With transition-state theory on r2SCAN+rVV10 (no better than guessing on published processes), we obtain for the initial uptake of (2,4-dimethylpentadienyl)(ethylcyclopentadienyl)ruthenium with no inhibitor on amorphous WO3 slab model of tungsten native oxide with 4.1 OH/nm² relative to an amorphous SiO2 slab with 4.1 OH/nm² (precursor pressure of 10 Pa) (remark: this method missed its lab check on sticking probabilities; first steps on ideal surfaces, not a film's selectivity; one patch of a glass that a learned potential made; the slab has a lower form; this approach missed its lab check on selectivity; uptake on SiO2 is rough) a decimal log of the ratio of uptake rates on oxidized W and on SiO2 at 250 °C of 6.3 and a decimal log of the ratio of uptake rates on oxidized W and on SiO2 at 350 °C of 5.2.
Calculations on the reaction O-H* + SiMe2(C2H4CF3)(NMe2) → O-SiMe2(C2H4CF3)* + HNMe2 (SiMe2(C2H4CF3)(NMe2) = (dimethylamino)dimethyl(3,3,3-trifluoropropyl)silane) on non-crystalline HfO2 with 6.7 surface OH groups per square nanometer (1.19 nm² periodic slab model) with rev-vdW-DF2//r2SCAN+rVV10 (remark: r2SCAN+rVV10 missed its lab check on barriers; a higher saddle may lie on the way; one patch of a glass that a learned potential made) yield a ΔE‡ (from the adsorbed state) of 0.79 eV and a transition-state energy referenced to the reactants at infinite separation of -0.25 eV.
Calculations on tricarbonyl(1,3-cyclohexadiene)ruthenium adsorbed on a full inhibitor layer of 3-hexyne (bound by hexyne → C6H9* + ½ H2; 2.7 per nm²), less one molecule per cell, on bare Cu(111) (1.48 nm² cell) with r2SCAN+rVV10 (remark: not checked against measurements; the inhibitors move aside, over an unknown barrier) yield a molecular adsorption energy (negative if bound) of -0.86 eV.
With ωB97M-V//r2SCAN+rVV10, we obtain for the reaction [C4H9S]* + Hf(NMe2)4 → NMe2* + [C4H9S]Hf(NMe2)3 (Hf(NMe2)4 = tetrakis(dimethylamido)hafnium) at a full inhibitor layer of butanethiol (bound by BuSH + OH* → C4H9S* + H2O; 5.8 per nm²) on hydroxylated h-La2O3(0001) with 10.0 OH nm⁻² (1.20 nm² periodic slab model) (remark: not checked against measurements; from a constrained structure, not a true saddle; the slab has a lower form; the surface has many forms, and lower ones may exist) a transition-state energy referenced to the reactants at infinite separation of 8.43 eV and a ΔE‡ (from the adsorbed state) of 9.13 eV.
Calculations on H2 adsorbed on Cu2O(100) with 5.6 bridging OH per nm² (a model of copper's native oxide), carrying the product of Mo(C6H6)2 → C12H11Mo* + H* (by C-H scission) (A = 1.43 nm², P = 10 Pa) with transition-state theory on rev-vdW-DF2//r2SCAN+rVV10 (remark: not checked against measurements; the precursor's own reaction is doubtful) yield a log10(θ) at adsorption-desorption equilibrium for the intact molecule, 250 °C, reactions ignored of -7.9.
Calculations on the initial uptake of bis(cyclopentadienyl)nickel with no inhibitor on Si(100)-(2×1), with one H on each dimer atom versus amorphous SiO2 with 4.1 OH per nm² (precursor at 10 Pa) with transition-state theory on r2SCAN+rVV10 (no better than guessing on published processes) (remark: this method missed its lab check on sticking probabilities; first steps on ideal surfaces, not a film's selectivity; one patch of a glass that a learned potential made; the slab has a lower form; this approach missed its lab check on selectivity) yield a log10 of the uptake rate on H-terminated Si normalized to that on SiO2 at 150 °C of -3.3, a log10 of the uptake rate on H-terminated Si normalized to that on SiO2 at 250 °C of -2.8 and a log10 of the uptake rate on H-terminated Si normalized to that on SiO2 at 350 °C of -2.5.
Calculations on the reaction C4H10O3P* + H2O → BuPO3H2 + OH* at a full inhibitor layer of butylphosphonic acid (bound by BuPO3H2 + OH* → PC4H10O3* + H2O; 5.4 per nm²) on non-crystalline Al2O3 with 7.2 surface OH groups per square nanometer (A = 1.11 nm², P = 10 Pa) with transition-state theory on ωB97M-V//r2SCAN+rVV10 (remark: r2SCAN+rVV10 missed its lab check on layers' densities and losses; an upper limit; one patch of a glass that a learned potential made; the reference surface relaxed to a lower form; the slab has a lower form) yield an Arrhenius activation energy at 250 °C, relative to the adsorbed state of 1.07 eV, a log10 of the surface reaction rate constant relative to the adsorbed state, k in s⁻¹, T = 250 °C of 1.0 and a log10 of the probability of reaction per gas-surface collision at 250 °C of -12.1.
With r2SCAN+rVV10, we obtain for the reaction [C4H9S]* + MoO2Br2 → Br* + [C4H9S]MoO2Br* at a full inhibitor layer of butanethiol (bound by BuSH → C4H9S* + ½ H2; 5.9 per nm²) on bare (110) face of molybdenum (1.54 nm² periodic slab model) (remark: not checked against measurements; the top may be a constrained point on the way into the layer) a transition-state energy referenced to the reactants at infinite separation of 1.04 eV.
With transition-state theory on optB88-vdW//r2SCAN+rVV10, we obtain for the reaction CCTBA → Co2(CO)5(C6H10)* + CO (CCTBA = dicobalt hexacarbonyl tert-butylacetylene) on non-crystalline Si3N4 with 4.3 surface NH2 and 4.3 surface NH per square nanometer (A = 1.16 nm², P = 10 Pa) (remark: not checked against measurements; a lower, reacted state exists; its edge-sharing tetrahedra may be unusually reactive; one patch of a glass that a learned potential made; the reference surface relaxed to a lower form; the slab has a lower form) an Arrhenius activation energy of the gaseous product's desorption step, 250 °C of 0.22 eV and a log10 k in s⁻¹ for the product desorption step at 250 °C of 11.9.
With RPBE//r2SCAN+rVV10, we obtain for the reaction Hf(NEtMe)4 → Hf(NEtMe)3* + NEtMe* (with further changes of bonds; Hf(NEtMe)4 = tetrakis(ethylmethylamido)hafnium) on clean NiSi(010) (Pnma setting, b the shortest axis) (2.26 nm² periodic slab model) (remark: r2SCAN+rVV10 missed its lab check on barriers; other bonds change too; the saddle may be that of another motion; the slab has a lower form) a ΔE‡ (from the adsorbed state) of 1.01 eV and a transition-state energy referenced to the reactants at infinite separation of 1.94 eV.
With r2SCAN+rVV10, we obtain for MoF6 adsorbed on a full inhibitor layer of butanethiol (bound by BuSH → C4H9S* + ½ H2; 6.1 per nm²) on bare (110) face of tungsten (1.48 nm² periodic slab model) (remark: the adsorbed precursor is ionized, so this holds only at about one per cell) a nearest-neighbour distance from the molecule's F to inhibitor H of 2.35 Å, a z-position of the precursor Mo relative to the top heavy atom of the undisturbed layer of 2.2 Å and a net Bader charge of the adsorbed molecule of -0.78 e.
With transition-state theory on rev-vdW-DF2//r2SCAN+rVV10, we obtain for the reaction O-[C10H23Si]* + MoCl5 → O-MoCl4* + [C10H23Si]Cl at a full inhibitor layer of (dimethylamino)dimethyl(octyl)silane (bound by SiMe2(nOct)(NMe2) + H* → SiC10H23* + C2H7N; 2.8 per nm²) on non-crystalline SiO2 with 4.1 surface OH groups per square nanometer (A = 1.45 nm², P = 10 Pa) (remark: not checked against measurements; one patch of a glass that a learned potential made; the slab has a lower form; with estimated vibrations) a log₁₀ of the net reaction rate per surface site (s⁻¹) at 250 °C, side reactions ignored of -18.3, a log₁₀ of the net reaction rate per surface site (s⁻¹) at 400 °C, side reactions ignored of -14.4 and a log₁₀ of the net reaction rate per surface site (s⁻¹) at 550 °C, side reactions ignored of -11.8.
Calculations on the reaction Ge2H6 → GeH3* + GeH3* on clean Ge(100)-p(2×2) with buckled dimers (A = 1.28 nm², P = 10 Pa) with transition-state theory on r2SCAN+rVV10 (remark: this method missed its lab check on sticking probabilities; a lower path may exist; an approximate top, which may be no true saddle) yield a log₁₀ of the net reaction rate per surface site (s⁻¹) at 150 °C, side reactions ignored of 0.2, a log₁₀ of the net reaction rate per surface site (s⁻¹) at 250 °C, side reactions ignored of 0.2, a log₁₀ of the net reaction rate per surface site (s⁻¹) at 350 °C, side reactions ignored of 0.2 and a log₁₀ of the net reaction rate per surface site (s⁻¹) at 450 °C, side reactions ignored of 0.3.
Calculations on the reaction LaCp3 → La(C5H5)2* + C5H5* (LaCp3 = tris(cyclopentadienyl)lanthanum) on TiN (100), bare (A = 1.16 nm², P = 10 Pa) with transition-state theory on optB88-vdW//r2SCAN+rVV10 (remark: r2SCAN+rVV10 missed its lab check on sticking probabilities; crowded by its periodic images; the path was followed in a higher electronic state; the product can fall back, so it assumes a further step that takes 1 s; with estimated vibrations) yield a log₁₀ of the net reaction rate per surface site (s⁻¹) at 150 °C, side reactions ignored of -2.0, a log₁₀ of the net reaction rate per surface site (s⁻¹) at 250 °C, side reactions ignored of -4.1, a log₁₀ of the net reaction rate per surface site (s⁻¹) at 350 °C, side reactions ignored of -5.7 and a log₁₀ of the net reaction rate per surface site (s⁻¹) at 450 °C, side reactions ignored of -6.8.
Calculations on the reaction N-H* + Hf(NMe2)4 → N-Hf(NMe2)3* + HNMe2 (Hf(NMe2)4 = tetrakis(dimethylamido)hafnium) on θ-TaN(0001), with a full layer of NH in the places of the next N (0.89 nm² cell) with rev-vdW-DF2//r2SCAN+rVV10 (remark: not checked against measurements; its electronic state is in doubt) yield a ΔE_rxn (separated reactants → separated products) of -0.71 eV and a ΔE, separated reactants → separated products, annealed surface of -0.99 eV.
Calculations on the reaction O-[C5H13O2Si]* + MoCl5 → O-MoCl4* + [C5H13O2Si]Cl at a full inhibitor layer of trimethoxy(propyl)silane (bound by Si(nPr)(OMe)3 + H* → SiC5H13O2* + CH4O; 1.6 per nm²) on non-crystalline Ta2O5 with 4.7 surface OH groups per square nanometer (1.27 nm² periodic slab model) with HSE06-D3(BJ)//r2SCAN+rVV10 (remark: not checked against measurements; an unconfirmed saddle; one patch of a glass that a learned potential made; the slab has a lower form) yield a transition-state energy referenced to the reactants at infinite separation of 0.36 eV and a ΔE‡ (from the adsorbed state) of 1.66 eV.
With rev-vdW-DF2//r2SCAN+rVV10, we obtain for bis(cyclopentadienyl)cobalt adsorbed on a full inhibitor layer of acetic acid (bound by AcOH → C2H3O2* + ½ H2; 7.6 per nm²), less one molecule per cell, on bare (0001) face of ruthenium (1.57 nm² periodic slab model) (remark: not checked against measurements) a molecular adsorption energy (negative if bound) of -0.34 eV.
Calculations on the reaction Ru(tmm)(CO)3 → Ru(tmm)(CO)2* + CO (Ru(tmm)(CO)3 = tricarbonyl(trimethylenemethane)ruthenium) on rutile SnO2(110), hydroxylated (terminal OH: 4.7 nm⁻², bridging OH: 4.7 nm⁻²) (1.29 nm² periodic slab model) with rev-vdW-DF2//r2SCAN+rVV10 (remark: not checked against measurements; sensitive to the slab's thickness) yield a reaction energy with the products still adsorbed, referenced to the separated reactants of 0.73 eV, a ΔE_rxn (separated reactants → separated products) of 0.91 eV and a by-product desorption energy of 0.19 eV.
Calculations on Si3H8 adsorbed on H–Si(110) (every top-layer Si singly H-terminated) (1.25 nm² periodic slab model) with transition-state theory on HSE06-D3(BJ)//r2SCAN+rVV10 (remark: not checked against measurements) yield a log10 of the molecular desorption rate constant in s⁻¹ at 150 °C of 11.6, a log10 of the molecular desorption rate constant in s⁻¹ at 250 °C of 12.5 and a log10 of the molecular desorption rate constant in s⁻¹ at 350 °C of 13.1.
With transition-state theory on HSE06-D3(BJ)//r2SCAN+rVV10, we obtain for the reaction O-H* + Ru(EtCp)(NC4H4) → O-Ru(EtCp)* + pyrrole (Ru(EtCp)(NC4H4) = (ethylcyclopentadienyl)(pyrrolyl)ruthenium) on amorphous MoO3 with an OH density of 4.1 nm⁻², as a model of native Mo oxide (A = 1.46 nm², P = 10 Pa) (remark: r2SCAN+rVV10 missed its lab check on sticking probabilities; an upper limit; from a constrained structure, not a true saddle; one patch of a glass that a learned potential made; with estimated vibrations) a log10 of the surface reaction rate constant relative to the adsorbed state, k in s⁻¹, T = 250 °C of 2.8 and a log10 of the probability of reaction per gas-surface collision at 250 °C of -3.5.
Calculations on the reaction Ru(tmm)(CO)3 → Ru(tmm)(CO)2* + CO (Ru(tmm)(CO)3 = tricarbonyl(trimethylenemethane)ruthenium) on Si0.5Ge0.5(100) surface in which each Si–Ge dimer has OH on Si and H on Ge, with the OH alternating between the two sides of the row (A = 1.22 nm², P = 10 Pa) with transition-state theory on r2SCAN+rVV10 (remark: this method missed its lab check on sticking probabilities; one random arrangement of the alloy; with estimated vibrations) yield a log10 of the first-order pre-exponential factor for reaction of the adsorbed species in s⁻¹ at 250 °C of 12.0 and a log10 of the surface reaction rate constant relative to the adsorbed state, k in s⁻¹, T = 250 °C of -3.8.
Calculations on the reaction MoF6 → MoF5* + F* (with one of the surface's O pulled off it and onto the Mo) on non-crystalline InGaZnO4 with 6.9 surface OH groups per square nanometer (A = 1.16 nm², P = 10 Pa) with transition-state theory on optB88-vdW//r2SCAN+rVV10 (remark: r2SCAN+rVV10 missed its lab check on sticking probabilities; a lower, reacted state exists; an approximate top, which may be no true saddle; one patch of a glass that a learned potential made; other bonds change too; the saddle covers only part of the step; the saddle may be that of another motion; the slab has a lower form; with estimated vibrations) yield a log10 of the reverse rate constant in s⁻¹ at 250 °C of 10.6.
Calculations on the reaction SiMe3(NMe2) → SiMe3* + NMe2* (SiMe3(NMe2) = (dimethylamino)trimethylsilane) on bare β-Mo2N(001) (A = 1.44 nm², P = 10 Pa) with transition-state theory on r2SCAN+rVV10 (remark: this method missed its lab check on sticking probabilities; r2SCAN+rVV10's magnetism here may be an artefact; the path was followed in a higher electronic state; the product can fall back, so it assumes a further step that takes 1 s; the slab has a lower form; with estimated vibrations) yield a log₁₀ of the net reaction rate per surface site (s⁻¹) at 150 °C, side reactions ignored of 0.1, a log₁₀ of the net reaction rate per surface site (s⁻¹) at 250 °C, side reactions ignored of -0.5, a log₁₀ of the net reaction rate per surface site (s⁻¹) at 350 °C, side reactions ignored of -2.9 and a log₁₀ of the net reaction rate per surface site (s⁻¹) at 450 °C, side reactions ignored of -4.7.
With transition-state theory on r2SCAN+rVV10 (no better than guessing on published processes), we obtain for the initial uptake of tris(acetylacetonato)ruthenium with no inhibitor on uncovered Ru(0001) vs. AlN(0001) with fractional coverages of 0.75 for NH2 and 0.25 for NH3 on the outermost Al sites (precursor pressure of 10 Pa) (remark: this method missed its lab check on sticking probabilities; first steps on ideal surfaces, not a film's selectivity; this approach missed its lab check on selectivity; uptake on AlN may be too high; uptake on Ru(0001) may be too high) a log10 of the ratio of the uptake rate on Ru(0001) to that on AlN at 150 °C of 13.6, a log10 of the ratio of the uptake rate on Ru(0001) to that on AlN at 250 °C of 12.7 and a log10 of the ratio of the uptake rate on Ru(0001) to that on AlN at 350 °C of 12.0.
Calculations on the reaction C3H9Si* → CH3* + C2H6Si* at a full inhibitor layer of (dimethylamino)trimethylsilane (bound by SiMe3(NMe2) → SiC3H9* + C2H6N*; 1.3 per nm²) on bare C54-TiSi2(001) (1.57 nm² cell) with r2SCAN+rVV10 (remark: this method missed its lab check on layers' densities and losses; the products may lie far above their lowest places; the slab has a lower form) yield a heat of reaction at the DFT energy level (ΔE), to adsorbed products of 0.66 eV.
Calculations on tetrakis(dimethylamido)hafnium adsorbed on a full inhibitor layer of butylphosphonic acid (bound by BuPO3H2 → PC4H10O3* + ½ H2; 5.4 per nm²), less one molecule per cell, on bare (0001) face of cobalt (1.47 nm² periodic slab model) with r2SCAN+rVV10 yield a nearest-neighbour distance from the molecule's Hf to inhibitor H of 3.22 Å, a z-position of the precursor Hf relative to the top heavy atom of the undisturbed layer of 2.5 Å and a net Bader charge of the adsorbed molecule of 0.02 e.
With HSE06-D3(BJ)//r2SCAN+rVV10, we obtain for the reaction C4H10O3P* + H2 → BuPO3H2 + H* at a full inhibitor layer of butylphosphonic acid (bound by BuPO3H2 + OH* → PC4H10O3* + H2O; 1.4 per nm²) on amorphous WO3 with an OH density of 4.1 nm⁻², as a model of native W oxide (1.46 nm² periodic slab model) (remark: r2SCAN+rVV10 missed its lab check on layers' densities and losses; one patch of a glass that a learned potential made; other bonds change too) a ΔE_rxn (separated reactants → separated products) of 2.29 eV and a by-product desorption energy of 1.35 eV.